Computed values

We ran PET-MAD-S 1.6 (machine-learned potential) on VZn2Al [P4/mmm] (-1% biaxial strain in the (100) plane) and found that its minimum optical phonon frequency ω_min at the Γ point (imaginary modes negative) is 170.1 cm^-1.
When CoAl [P213] is calculated with PET-MAD-S 1.6 (machine-learned potential), the minimum optical phonon frequency ω_min at the Γ point (imaginary modes negative) is 167.6 cm^-1.